compound & space group & case & functional & remark & E$_f$ [eV] \\
\hline
CsHgF$_3$ (cesium mercury fluoride) & P4/mmm, #123 & neutral Hg vacancy defect (VHg), under -1.2% of biaxial strain in the (001) plane, 30-atom cell, from the pure elements & PBE & doubtful: it includes the strain energy of another functional's geometry & 2.8 \\
LiSb (lithium antimonide) & P4/mmm, #123 & neutral Sb self-interstitial ($\mathrm{Sb_{i}}$), 32-atom cell, Li-rich & PBEsol & doubtful & 2.8 \\
In$_2$GaAlO$_6$ (indium gallium aluminum oxide) & R3, #146 & neutral In vacancy defect (VIn) (site 1 of 2), 40-atom cell, from the pure elements & PBE+D3 & doubtful: it includes the strain energy of another functional's geometry & 7.7 \\
CdGa$_2$GeN$_4$ & I$\bar{4}$, #82 & neutral Ge antisite on the Cd site (GeCd), 32-atom cell, from the pure elements & PBE+D3(BJ) & doubtful: it includes the strain energy of another functional's geometry & 1.8 \\
CdZnS$_2$ (cadmium zinc sulfide) & P3m1, #156 & neutral O interstitial ($\mathrm{O_{i}}$), 36-atom cell, from the pure elements & SevenNet-l3i5 (machine-learned potential) & - & -0.1 \\
chalcopyrite CuAlS2 & I-42d & neutral O interstitial, 32-atom cell, from the pure elements & SevenNet-0 (machine-learned potential) & doubtful & -0.9 \\
chalcopyrite CuInSe2 & I-42d & neutral Cu-on-Se antisite, 32-atom cell, from the pure elements & MACE-MPA-0 (machine-learned potential) & - & 2.5 \\
Na$_3$Li$_3$Cl$_4$I$_2$ & P2/m, #10 & neutral Na vacancy defect (VNa) (next to 3 Cl and 3 I), 24-atom cell, from the pure elements & PBEsol & - & 2.8 \\
3C-SiC & - & neutral C vacancy defect (VC), 54-atom cell, Si-rich & SevenNet-l3i5 (machine-learned potential) & - & 2.1 \\
MoW$_3$S$_8$ (molybdenum tungsten sulfide) & Imm2, #44 & neutral S vacancy defect (VS) (site 1 of 4), 24-atom cell, from the pure elements & PET-OMat-S+D3(BJ) (machine-learned potential) & - & 3.6 \\
alumotantite (AlTaO$_4$) & - & neutral O vacancy defect (VO) (next to 2 Al and 1 Ta), 48-atom cell, from the pure elements & PBE & doubtful: it includes the strain energy of another functional's geometry & 6.6 \\
Sn$_4$S$_7$Se & P1, #1 & neutral Se antisite on the Sn site (SeSn) (site 4 of 4), 24-atom cell, from the pure elements & rev-vdW-DF2 & - & 1.9 \\
HfMoN$_2$ (hafnium molybdenum nitride) & P$\bar{6}$m2, #187 & neutral Mo antisite on the Hf site (MoHf), 32-atom cell, from the pure elements & LAK & doubtful: it includes the strain energy of another functional's geometry & 2.9 \\
InAl2Sb3 & I-4m2 & neutral Sb-on-Al antisite, 30-atom cell, from the pure elements & TPSS & doubtful: it includes the strain energy of another functional's geometry & 1.6 \\
HfMoCN & P3m1, #156 & neutral N antisite on the C site (NC), 36-atom cell, from the pure elements & SevenNet-l3i5 (machine-learned potential) & - & -1.7 \\
InAlN2 & I-42d & neutral In vacancy, 32-atom cell, from the pure elements & r2SCAN & - & 6.0 \\
Hf$_2$Nb$_3$WN$_6$ (hafnium niobium tungsten nitride) & P3m1, #156 & neutral Nb vacancy defect (VNb) (site 2 of 3), 48-atom cell, from the pure elements & PBE & - & 1.1 \\
TiMo6 & P-1 & neutral C interstitial, 28-atom cell, Ti-rich & PET-OMAD-S (machine-learned potential) & - & 0.7 \\
PbSi$_3$C$_3$Sn & - & neutral Si antisite on the C site (SiC) (site 2 of 3) in a sheet, 32-atom cell, from the pure elements & PBE+D3 & doubtful: it includes the strain energy of another functional's geometry & 2.6 \\
MgGeCS & Pmm2 & neutral Ge vacancy, 32-atom cell, from the pure elements & PBEsol & doubtful & 5.2 \\
LaRu$_2$Si$_2$ (lanthanum ruthenium silicide) & I4/mmm, #139 & neutral Ru vacancy defect (VRu), 25-atom cell, from the pure elements & rSCAN & doubtful: it includes the strain energy of another functional's geometry & 2.7 \\
SnGeSi$_4$N$_8$ & R3m, #160 & neutral N vacancy defect (VN) (next to 1 Ge and 3 Si), 28-atom cell, from the pure elements & r²SCAN+rVV10 & doubtful: it includes the strain energy of another functional's geometry & 4.1 \\
LiCl (lithium chloride) & Immm, #71 & neutral Li vacancy defect (VLi), under -2% of biaxial strain in the (110) plane, 32-atom cell, Li-rich & PBEsol & - & 4.8 \\
GaBS$_2$ & P$\bar{6}$m2, #187 & neutral Ga antisite on the B site (GaB), 32-atom cell, from the pure elements & rev-vdW-DF2 & - & -0.3 \\
CaYPS & Pmmm, #47 & neutral S vacancy defect (VS), under -1.6% of biaxial strain in the (100) plane (on the ordered crystal's own axes), 32-atom cell, from the pure elements & PET-OMAD-S (machine-learned potential) & - & 4.6 \\
ScZnInO4 & R3m & neutral Sc vacancy, 28-atom cell, from the pure elements & MACE-MPA-0 (machine-learned potential) & - & 11.3 \\
GaB$_6$As & C2, #5 & neutral B vacancy defect (VB) (site 12 of 12), 32-atom cell, from the pure elements & r²SCAN+rVV10 & doubtful: it includes the strain energy of another functional's geometry & 3.0 \\
SnSi$_4$Ge$_5$ & Cm, #8 & neutral Sn antisite on the Si site (SnSi) (site 4 of 4), 30-atom cell, from the pure elements & BLYP & doubtful: it includes the strain energy of another functional's geometry & 0.8 \\
B8 AlAs & - & neutral As vacancy defect (VAs), 72-atom cell, As-rich & PBEsol & doubtful & 1.5 \\
V6GeSi & Pm-3 & neutral Si vacancy, 32-atom cell, from the pure elements & PBE & - & 5.0 \\
trigonal Zn₃SSeTe & P3m1 & Teᵢ⁰, 36-atom cell, from the pure elements & PBE & - & 2.4 \\
NaSbSSe & R3m, #160 & neutral H interstitial ($\mathrm{H_{i}}$), 28-atom cell, from the pure elements & PET-OMat-S (machine-learned potential) & - & 0.7 \\